[PET-MAD-S 1.6 (machine-learned potential)] (010) Th2SiGe surface [Pmc21], film thickness 17.6 Å: surface energy = 1.45 J/m²
[r²SCAN] In2GaSb2As [Cm], (010) surface, 9.0 Å film (remark: doubtful: it includes the strain energy of another functional's geometry): surface energy = 0.48 J/m²
[GGA-PBEsol] (11-20) W2CO surface [P3m1], film thickness 8.8 Å: surface energy = 0.64 J/m²
[r²SCAN] (11-20) InScYN3 surface [P3m1], film thickness 8.4 Å: surface energy = 2.27 J/m²
[r²SCAN] (110) half-Heusler SnPtZr surface, film thickness 9.1 Å: surface energy = 1.89 J/m²
[DFT-LDA] (010) Ga3P2As surface [Imm2], film thickness 17.5 Å: surface energy = 0.98 J/m²
[PET-OMat-S (machine-learned potential)] (111) cubic PtK2Br6 surface, film thickness 6.1 Å: surface energy = 0.03 J/m²
[DFT-LDA] (11-20) wurtzite AgBr surface [P63mc], film thickness 8.7 Å: surface energy = 0.11 J/m²